crystal	symmetry	case	method	remark	result
Rb2CrCl2Br2	I4/mmm	spins alternating (110) planes	DFT-r2SCAN	-	net magnetic moment μ 0.00 Bohr magnetons per atom
CsScS2	P63/mmc	on the lattice of CsTmS2	DFT-PBEsol	-	mean nearest-neighbor separation 2.876 Å; average distance from the Sc site to its 6 nearest neighbors 2.673 Å
HCl<sub>3</sub>	P2<sub>1</sub>/m, #11	-	rev-vdW-DF2	-	volume per atom 23.3 Å3/atom
Cd6S5Se	P31m	-	PBEsol+U	-	calculated minimum vertical band gap 0.919 eV
SrCaMn8As4	P2/m	-	DFT-PBEsol	doubtful	volume per atom 15.3 Å3/atom
Mn3Fe3PtCo	P4mm	+1.5% biaxial strain in the (001) plane, other dimensions held	BEEF-vdW	doubtful	net magnetic moment μ 0.74 Bohr magnetons per atom
KAgCrO4	I-4	-	DFT-PBEsol	-	electron effective mass 1.38 m0
Li2FeBr5	Cm	-	DFT-r2SCAN	-	net magnetic moment μ 0.00 Bohr magnetons per atom